First-principles data

* rhombohedral GaInAs2 (#166): PBEsol ρλ figure of merit for basal-plane transport 7.954 10⁻¹⁶ Ω m², bulk resistivity × MFP, c direction 7.886 10⁻¹⁶ Ω m²
* tetragonal Pt3Cd (#123), on the lattice of Pt3Au: PBEsol ρλ figure of merit for basal-plane transport 5.718 10⁻¹⁶ Ω m², bulk resistivity × MFP, c direction 15.80 10⁻¹⁶ Ω m²
* trigonal TaZrC (#156): r2SCAN ρλ figure of merit for basal-plane transport 8.673 10⁻¹⁶ Ω m², bulk resistivity × MFP, c direction 8.867 10⁻¹⁶ Ω m²
* tetragonal SrMo2Si2C (#123): PBEsol ρλ figure of merit for basal-plane transport 12.80 10⁻¹⁶ Ω m², bulk resistivity × MFP, c direction 37.61 10⁻¹⁶ Ω m², VRH Poisson's ratio 0.228, isotropic aggregate VP 7.020 km s⁻¹, transverse wave speed cT in a polycrystalline solid 4.165 km s⁻¹, ΘD (elastic) 543.1 K
* Hf2GaN (R-3m): r2SCAN ρλ figure of merit for basal-plane transport 15.06 10⁻¹⁶ Ω m², bulk resistivity × MFP, c direction 15.87 10⁻¹⁶ Ω m²
* trigonal ZnNiSb2 (#164), on the lattice of AuNiSb2: PBEsol ρλ figure of merit for basal-plane transport 13.64 10⁻¹⁶ Ω m², bulk resistivity × MFP, c direction 13.34 10⁻¹⁶ Ω m²
* tetragonal TiZn2Si (#123): r2SCAN ρλ figure of merit for basal-plane transport 13.35 10⁻¹⁶ Ω m², bulk resistivity × MFP, c direction 18.98 10⁻¹⁶ Ω m²
* rock-salt HfN (Fm-3m), +2% biaxial strain in the (111) plane, other dimensions held: r2SCAN ρλ figure of merit for basal-plane transport 6.815 10⁻¹⁶ Ω m², bulk resistivity × MFP, c direction 7.040 10⁻¹⁶ Ω m², E(ε) − E(0) 18.10 meV atom⁻¹, average of the two in-plane principal stresses (tension taken as positive) 11.90 GPa
* rhombohedral LaPd2Cd (#166): r2SCAN ρλ figure of merit for basal-plane transport 11.79 10⁻¹⁶ Ω m², bulk resistivity × MFP, c direction 26.38 10⁻¹⁶ Ω m²
* tetragonal RhZn2Ga (#123): r2SCAN ρλ figure of merit for basal-plane transport 8.113 10⁻¹⁶ Ω m², bulk resistivity × MFP, c direction 8.067 10⁻¹⁶ Ω m²
* Y3SeS2 (P-3m1): PBEsol ρλ figure of merit for basal-plane transport 12.36 10⁻¹⁶ Ω m², bulk resistivity × MFP, c direction 13.36 10⁻¹⁶ Ω m², VRH Poisson's ratio 0.303, isotropic aggregate VP 5.393 km s⁻¹, transverse wave speed cT in a polycrystalline solid 2.868 km s⁻¹, ΘD (elastic) 344.6 K
* TaPd2P2 (P-3m1): PBEsol ρλ figure of merit for basal-plane transport 11.97 10⁻¹⁶ Ω m², bulk resistivity × MFP, c direction 10.12 10⁻¹⁶ Ω m², VRH Poisson's ratio 0.373, isotropic aggregate VP 5.093 km s⁻¹, transverse wave speed cT in a polycrystalline solid 2.288 km s⁻¹, ΘD (elastic) 309.0 K
* tetragonal BaSr2SnN (#123): PBEsol ρλ figure of merit for basal-plane transport 22.94 10⁻¹⁶ Ω m², bulk resistivity × MFP, c direction 13.12 10⁻¹⁶ Ω m², VRH Poisson's ratio 0.243, isotropic aggregate VP 3.825 km s⁻¹, transverse wave speed cT in a polycrystalline solid 2.229 km s⁻¹, ΘD (elastic) 239.5 K
* tetragonal Y2HfIn3 (#123): PBEsol ρλ figure of merit for basal-plane transport 11.25 10⁻¹⁶ Ω m², bulk resistivity × MFP, c direction 27.25 10⁻¹⁶ Ω m², VRH Poisson's ratio 0.284, isotropic aggregate VP 3.924 km s⁻¹, transverse wave speed cT in a polycrystalline solid 2.155 km s⁻¹, ΘD (elastic) 249.5 K
* rhombohedral Zr2Ta3Ir (#166): PBEsol ρλ figure of merit for basal-plane transport 21.98 10⁻¹⁶ Ω m², bulk resistivity × MFP, c direction 14.53 10⁻¹⁶ Ω m², VRH Poisson's ratio 0.316, isotropic aggregate VP 4.721 km s⁻¹, transverse wave speed cT in a polycrystalline solid 2.449 km s⁻¹, ΘD (elastic) 306.3 K
* tetragonal NiZnAl (#131), on the lattice of NiZnGa: r2SCAN ρλ figure of merit for basal-plane transport 9.230 10⁻¹⁶ Ω m², bulk resistivity × MFP, c direction 13.48 10⁻¹⁶ Ω m²